{"compound": "Mn₂CdBr₆", "system": "S incorporated on the Br sublattice (SBr) in a sheet, 1 out of 24", "method": "HSE06", "theoretical widest gap near the Fermi level [eV]": 2.844, "theoretical gap between filled and empty levels [eV]": 0.789, "net spin moment of the cell [μB]": 39, "largest spin moment on one atom [μB]": 4.569}
{"compound": "In8As7Sb", "space_group": "P-4m2", "system": "neutral As-on-In antisite (next to 3 As and 1 Sb), 32-atom cell", "method": "r²SCAN", "theoretical widest gap near the Fermi level [eV]": 0.346, "theoretical gap between filled and empty levels [eV]": 0.346}
{"compound": "AgNCO", "space_group": "P21/m", "system": "Ca substituting for Ag, 1 in 8", "method": "r2SCAN+rVV10", "theoretical widest gap near the Fermi level [eV]": 1.359, "theoretical gap between filled and empty levels [eV]": 0.318}
{"compound": "Tl₅Nb₂S₄Br₉", "space_group": "No. 12", "method": "DSH", "theoretical widest gap near the Fermi level [eV]": 3.432, "theoretical gap between filled and empty levels [eV]": 3.432}
{"compound": "Ag₃ScAs₂O₇N", "space_group": "No. 8", "system": "small pair separation", "method": "GW (G₀W₀@r2SCAN)", "remark": "doubtful", "theoretical widest gap near the Fermi level [eV]": 0.895, "theoretical gap between filled and empty levels [eV]": 0.895}
{"compound": "In2Ga5AlP8", "space_group": "P3m1", "system": "neutral Li interstitial, 48-atom cell", "method": "vdW-DF2", "theoretical widest gap near the Fermi level [eV]": 0.481, "theoretical gap between filled and empty levels [eV]": 0.000}
{"compound": "BiAlSe", "system": "two-dimensional structure", "method": "WC", "theoretical widest gap near the Fermi level [eV]": 1.176, "theoretical gap between filled and empty levels [eV]": 1.176}
{"compound": "Ag₃NO₃Se", "space_group": "No. 161", "system": "Au incorporated on the Ag sublattice (AuAg), 1 out of 12", "method": "DD-r2SCANH", "theoretical widest gap near the Fermi level [eV]": 2.340, "theoretical gap between filled and empty levels [eV]": 2.340}